gas-phase dissociation ZrCp(NMe2)3 → ZrCp(NMe2)2 + NMe2 by PBE0-D3(BJ)//ωB97X-D3(BJ) (remark: not checked against measurements) -> D_0 3.41 eV
product complex of the gas-phase oxygen transfer Ir(acac)(CO)2 + N2O → IrO(acac)(CO)2 + N2, singlet; acac: acetylacetonate by r²SCAN-D4//ωB97X-D3(BJ) (remark: not checked against measurements; spin-contaminated) -> ΔH_298 with respect to the isolated reactants 91.4 kJ mol⁻¹
half-Heusler ZrNiBi, r2SCAN structure by LAK + Boltzmann transport with a constant mean free path (remark: the same calculation in r2SCAN missed its lab check) -> nH(295 K) from the magnitude of the mean Hall coefficient 2.55 ×10²² cm⁻³, 295 K Hall mobility per nm of MFP 1.90 cm2/V·s
the reaction TiCpCl3* + AlH3* → TiCpCl2* + AlH3Cl* on Al-terminated Al3Ti(110) by harmonic transition-state theory on rev-vdW-DF2 (remark: this method missed its lab check on barriers; only an estimate, as no saddle converged) -> log10(kf/s⁻¹) at 200 °C, per site at unit coverages 7.0, log10(kf/s⁻¹) at 300 °C, per site at unit coverages 7.9, log10(kf/s⁻¹) at 400 °C, per site at unit coverages 8.6, log10 of the site-normalized backward rate constant in s⁻¹ at unit coverages, 300 °C -0.2
reaction Ta(N(CH3)2)3(NH2)* + H* → Ta(N(CH3)2)2(NH2)* + HN(CH3)2* on N-terminated ε-TaN(10-11) by rev-vdW-DF2 (remark: this method missed its lab check) -> ΔE‡ from the separately adsorbed reactants 2.10 eV
CH(SiCl)CHCHCHCH ring adsorbed on the silicon-terminated (10-11) face of hexagonal MoSi₂ by rev-vdW-DF2 (remark: this method missed its lab check) -> E_f (vs. HCl(g), SiH₄(g), CH₄(g), H₂(g)) 3.29 eV
the gas-phase dissociative electron attachment e⁻ + TaCl4(OiPr) → TaCl3(OiPr)⁻ + Cl by ωB97M-V//ωB97X-D3(BJ) (remark: not checked against measurements; far from the other functionals; spin-contaminated) -> thermodynamic energy threshold E_thr at 0 K 2.26 eV
clean W(110) surface, reaction MoCl5 → MoCl4* + Cl* at a full inhibitor layer of (dimethylamino)trimethylsilane (bound by SiMe3(NMe2) → SiC5H14N* + ½ H2; 2.0 per nm²), 1.48 nm² cell by r²SCAN+rVV10 (remark: not checked against measurements; the inhibitors move aside, over an unknown barrier) -> E(adsorbed products) − E(separated reactants) -5.70 eV
α-Al₂O₃(0001)-supported Pd_6 cluster (bare support), lowest form found, unreacted with the surface by r²SCAN+rVV10 (remark: this method missed its lab check; this method wrongly makes the bulk metal magnetic) -> formation energy per metal atom (reference: bulk metal) 1.50 eV
the gas-phase dissociative ionization e⁻ + Pd(hfac) → Pd⁺ + hfac + 2 e⁻, hfac: hexafluoroacetylacetonato by r²SCAN-D4//ωB97X-D3(BJ) (remark: not checked against measurements) -> thermodynamic energy threshold E_thr at 0 K 11.73 eV
zirconium oxide (ZrO₂) (P4₂/nmc, #137), Ti interstitial defect by DFT-r2SCAN (remark: the spin is unsure; a lower state may be missing; this charge state isn't settled) -> Ti site-projected magnetic moment inside the PAW augmentation sphere, defect charge +2 1.24 μ_B, Ti site-projected magnetic moment inside the PAW augmentation sphere, defect charge +1 0.64 μ_B
post-reaction complex for the gas-phase silyl transfer MoF₅ + SiH₄ → Mo(SiH₃)F₄ + HF, doublet by PW6B95-D3(BJ)//ωB97X-D3(BJ) (remark: not checked against measurements) -> ΔH_298 with respect to the isolated reactants 40.1 kJ mol⁻¹
quartz (SiO₂) (P3₂21, #154), complex of C at the O position and Hf at the Si position, charge +1, C1 symmetry, local vibrational mode: the only one, mainly a stretch of O-C by HSE06 at r²SCAN's lattice (remark: its lab check passed, but had no case like this) -> harmonic vibrational frequency 1362 cm^-1
Pt(MeCp)Me3 adsorbed on hydroxylated bixbyite Y2O3(111), with 3.1 bridging OH per nm², coverage 0.52 per nm², intact by r²SCAN+rVV10 -> E_def(surface) 0.04 eV, deformation energy of the adsorbate 0.02 eV, ΔE_int of the deformed adsorbate and slab -1.03 eV, ΔEc,nl on adsorption (nonlocal dispersion term) -0.53 eV
rhombohedral LaAlO₃, La vacancy, in its lowest form at each charge by HSEsol (remark: rough, as the host's stress is far from linear; not checked against measurements) -> relaxation volume in charge state -3 with the Fermi level at the valence band maximum 0.1 Å3, relaxation volume at charge -3, Fermi level at the bottom of the conduction band 5.4 Å3, linear strain dependence of the formation energy under in-plane biaxial tension on (001), defect charge -3, Fermi level pinned at the valence band edge 53 meV/%, slope of defect formation energy vs. tensile strain, uniaxial stress along [100], charge -3, Fermi level at the valence band edge 10 meV/%
clean InP(001) with the (2×4) mixed-dimer reconstruction, neutral Mg atom on In's site, 2.77 nm² cell by r²SCAN+rVV10 -> Bader charge of the Mg atom (in the top atomic layer) 1.42 e, Bader charge of the Mg atom (in the second atomic layer (a fourfold site next to one cation)) 1.59 e, Bader charge of the Mg atom (in the second atomic layer (a fourfold site next to two cations)) 1.51 e, Bader charge of the Mg atom (in the second atomic layer (a threefold site next to one cation)) 1.51 e, Bader charge of the Mg atom (in the fourth atomic layer) 1.62 e, Bader charge of the Mg atom (in the sixth atomic layer) 1.62 e
SiF3 adsorbed on Si-terminated tetragonal WSi2(112) by rev-vdW-DF2 (remark: this method missed its lab check) -> formation energy taking HF(g), SiH₄(g) and H₂(g) as reference states -4.65 eV
Ge (Fd-3m, #227), In replacing Ge at the coherent twin interface with (111) twin plane, charge 0, with its carrier, as in a heavily doped crystal, relative to its site in the bulk by PBEsol on rescaled r²SCAN geometries (VASP) (remark: not checked against measurements) -> E_site at d = 1.2 Å from the fault center (hexagonal layer) -0.032 eV, site energy at 2.1 Å from the fault center (cubic stacking) -0.014 eV
gas-phase dissociative ionization e⁻ + TaF4(NHMe) → TaF3(NHMe) + F⁺ + 2 e⁻ by PBE0-D3(BJ)//ωB97X-D3(BJ) (remark: not checked against measurements) -> thermodynamic energy threshold E_thr at 0 K 23.59 eV
dissociative electron attachment to gas-phase SiCl₂(SH) forming SH⁻ and SiCl₂ by ωB97M-V//ωB97X-D3(BJ) (remark: not checked against measurements) -> thermodynamic energy threshold E_thr at 0 K -0.40 eV
dipolar dissociation (DD) channel e⁻ + TiF₄ → F⁻ + [TiF₃]⁺ + e⁻ (gas phase) by r²SCAN-D4//ωB97X-D3(BJ) (remark: not checked against measurements) -> thermodynamic energy threshold E_thr at 0 K 11.78 eV
SiH3SiH adsorbed on Si-terminated NiSi2(111) by RPBE//rev-vdW-DF2 (remark: the same calculation in rev-vdW-DF2 missed its lab check) -> formation energy referenced to gas-phase SiH₄ and H₂ 0.05 eV
dissociative (e,2e) reaction of gas-phase RuOF₄ leading to neutral RuOF₃ and the F⁺ ion by B2GP-PLYP-D3(BJ)//ωB97X-D3(BJ) (remark: not checked against measurements) -> thermodynamic energy threshold E_thr at 0 K 20.49 eV
one As atom filling a single Mo vacancy 4.1 Å beneath the Si-terminated (110) facet of Mo₃Si by RPBE on rescaled rev-vdW-DF2 geometries (remark: the same calculation in rev-vdW-DF2 missed its lab check on pure metals) -> reaction energy of As-for-Mo substitution by AsH₃ gas, with 3/2 H₂(g) and solid Mo as by-products 1.42 eV